Calculated properties

crystal  symmetry  method  result
Ba4SrAg2  #11  DFT (r2SCAN)  electric field gradient Vzz at Sr 2.42 ×10²¹ V/m²; EFG asymmetry (Sr) 0.21; absolute value of the nuclear quadrupole coupling constant of strontium 17.8 MHz; maximum strontium nuclear quadrupole resonance (NQR) frequency 2.96 MHz
Hf4Co  #87  DFT (r2SCAN)  electric field gradient Vzz at Hf 9.37 ×10²¹ V/m²; EFG asymmetry (Hf) 0.72; absolute value of the nuclear quadrupole coupling constant of hafnium 764 MHz; maximum hafnium nuclear quadrupole resonance (NQR) frequency 155 MHz; electric field gradient Vzz at Co -1.46 ×10²¹ V/m²; EFG asymmetry (Co) 0.76
La3PdCu3  #44  DFT (r2SCAN)  electric field gradient Vzz at Pd 9.45 ×10²¹ V/m²; EFG asymmetry (Pd) 0.30; absolute value of the nuclear quadrupole coupling constant of palladium 151 MHz; maximum palladium nuclear quadrupole resonance (NQR) frequency 44.4 MHz
K2CoI4  #11  r2SCAN+U+rVV10  electric field gradient Vzz at Co 1.08 ×10²¹ V/m²; EFG asymmetry (Co) 0.30; absolute value of the nuclear quadrupole coupling constant of cobalt 11.0 MHz; maximum cobalt nuclear quadrupole resonance (NQR) frequency 2.33 MHz
TlSnBr2F  #11  r2SCAN+rVV10  electric field gradient Vzz at Tl 4.46 ×10²¹ V/m²; EFG asymmetry (Tl) 0.87; electric field gradient Vzz at Sn -15.1 ×10²¹ V/m²; EFG asymmetry (Sn) 0.18; electric field gradient Vzz at F 8.41 ×10²¹ V/m²; EFG asymmetry (F) 0.02
Fe6Ge2B  #189  DFT (r2SCAN)  electric field gradient Vzz at Ge 8.25 ×10²¹ V/m²; EFG asymmetry (Ge) 0.00; absolute value of the nuclear quadrupole coupling constant of germanium 39.1 MHz; maximum germanium nuclear quadrupole resonance (NQR) frequency 6.52 MHz; electric field gradient Vzz at B -0.29 ×10²¹ V/m²; EFG asymmetry (B) 0.00
SnVO4  #65  r2SCAN+U  electric field gradient Vzz at Sn 5.61 ×10²¹ V/m²; EFG asymmetry (Sn) 0.67; electric field gradient Vzz at V 6.46 ×10²¹ V/m²; EFG asymmetry (V) 0.46; absolute value of the nuclear quadrupole coupling constant of vanadium 8.12 MHz; maximum vanadium nuclear quadrupole resonance (NQR) frequency 1.70 MHz
K2SnCl4·H2O  #62  DFT (r2SCAN)  electric field gradient Vzz at O -15.1 ×10²¹ V/m²; EFG asymmetry (O) 0.79; absolute value of the nuclear quadrupole coupling constant of oxygen 9.32 MHz; maximum oxygen nuclear quadrupole resonance (NQR) frequency 2.55 MHz
CsK3ZnBi2  #194  r2SCAN+rVV10  electric field gradient Vzz at Cs 0.62 ×10²¹ V/m²; EFG asymmetry (Cs) 0.00; absolute value of the nuclear quadrupole coupling constant of cesium 0.051 MHz; maximum cesium nuclear quadrupole resonance (NQR) frequency 0.011 MHz; electric field gradient Vzz at Zn -14.4 ×10²¹ V/m²; EFG asymmetry (Zn) 0.00
Ti8Sn2Te  #12  DFT (r2SCAN)  electric field gradient Vzz at Sn 3.26 ×10²¹ V/m²; EFG asymmetry (Sn) 0.18; electric field gradient Vzz at Te 12.7 ×10²¹ V/m²; EFG asymmetry (Te) 0.45
MgTeF6  R-3  DFT (r2SCAN)  electric field gradient Vzz at F 10.6 ×10²¹ V/m²; EFG asymmetry (F) 0.15
CaScAu4Zn2  #166  DFT (r2SCAN)  electric field gradient Vzz at Ca -0.74 ×10²¹ V/m²; EFG asymmetry (Ca) 0.00; absolute value of the nuclear quadrupole coupling constant of calcium 0.734 MHz; maximum calcium nuclear quadrupole resonance (NQR) frequency 0.157 MHz; electric field gradient Vzz at Sc -0.57 ×10²¹ V/m²; EFG asymmetry (Sc) 0.00